DFT results

According to HSE06 hybrid DFT, InNi3Sn2 (P6/mmm) (remark: without LO-TO splitting) has a top optical phonon of 257 cm-1.